Calculated properties

crystal  space group  theory  ΔE_mix vs. P42/m PdSe and P42/m PdS [meV atom⁻¹]
tetragonal ordered PdSe0.5S0.5  P42  DFT (r2SCAN)  23.43